First-principles data

## hexagonal Ti₄GaSn(112̄0) surface (P6̄m2, No. 187), thickness t = 9.2 Å
GGA-PBEsol results
near-Fermi-level density of states (DOS, window half-width ≈ 0.2 eV): 1.158 states/eV per atom

## YSc2N (R-3m), (11-20) surface, 9.7 Å film
GGA-PBEsol results
near-Fermi-level density of states (DOS, window half-width ≈ 0.2 eV): 1.022 states/eV per atom

## tetragonal NiFe(101) surface (I4₁/amd, No. 141), thickness t = 12.5 Å
GGA-PBEsol results
near-Fermi-level density of states (DOS, window half-width ≈ 0.2 eV): 1.113 states/eV per atom
spin polarization near EF: -69.79 %
largest single-site spin moment (m_max): 2.824 μB

## orthorhombic titanium monosilicide (Cmmm, No. 65)
LDA results
near-Fermi-level density of states (DOS, window half-width ≈ 0.2 eV): 0.559 states/eV per atom
mean Fermi speed: 4.299 10⁵ m/s

## tetragonal MgLaSn(100) surface (I4/mmm, No. 139), thickness t = 4.5 Å
SOGGA results
near-Fermi-level density of states (DOS, window half-width ≈ 0.2 eV): 0.789 states/eV per atom

## tetragonal SrLa₄(101) surface (I4/mmm, No. 139), thickness t = 11.0 Å
GGA-PBEsol results
remark: doubtful
near-Fermi-level density of states (DOS, window half-width ≈ 0.2 eV): 1.656 states/eV per atom

## Pd7BiTe2 (I4/mmm), (100) surface, 4.3 Å film
GGA-PBEsol results
near-Fermi-level density of states (DOS, window half-width ≈ 0.2 eV): 0.556 states/eV per atom

## tetragonal LaRh₂P₂(100) surface (I4/mmm, No. 139), thickness t = 8.3 Å
optB88-vdW results
near-Fermi-level density of states (DOS, window half-width ≈ 0.2 eV): 0.601 states/eV per atom